First-principles data

crystal & system & theory & remark & result \\
\hline
a free-standing (101) film of 5 cation layers cut from monoclinic (P21/c) ZrO2 & bare & r2SCAN+rVV10 & not checked against measurements & spacing between cation layers 1 and 2 (counted from the surface, mean of both faces) 1.226 Å; spacing between cation layers 2 and 3 (counted from the surface, mean of both faces) 1.966 Å \\
unsupported (101) nanosheet comprising 8 cationic layers of orthorhombic Pca21-HfO$_{2}$ & P along [001], double-sided H$_{2}$O adsorption (4 per face) with 1 H⁺ removed at P+ and re-adsorbed at P−, all per 36 Å² cell & r2SCAN+rVV10 & not checked against measurements & spacing between cation layers 1 and 2 (counted from the polarization's positive face) 1.678 Å; spacing between cation layers 2 and 3 (counted from the polarization's positive face) 1.869 Å; spacing between cation layers 3 and 4 (counted from the polarization's positive face) 1.807 Å; spacing between cation layers 4 and 5 (counted from the polarization's positive face) 1.807 Å; spacing between cation layers 5 and 6 (counted from the polarization's positive face) 1.812 Å; spacing between cation layers 6 and 7 (counted from the polarization's positive face) 1.825 Å \\
vacuum-separated Hf$_{0.5}$Zr$_{0.5}$O$_{2}$ (011) slab containing 7 cation planes and constructed from the nonpolar orthorhombic structure (space group Pbcn) & bare slab with cations ordered in alternating Hf and Zr planes, Miller indices for a 4.9 × 5.7 × 5.2 Å cell & r2SCAN+rVV10 & not checked against measurements & spacing between cation layers 1 and 2 (counted from the face with the higher vacuum level) 1.569 Å; spacing between cation layers 2 and 3 (counted from the face with the higher vacuum level) 1.953 Å; spacing between cation layers 3 and 4 (counted from the face with the higher vacuum level) 1.953 Å; spacing between cation layers 4 and 5 (counted from the face with the higher vacuum level) 1.953 Å; spacing between cation layers 5 and 6 (counted from the face with the higher vacuum level) 1.930 Å; spacing between cation layers 6 and 7 (counted from the face with the higher vacuum level) 1.576 Å \\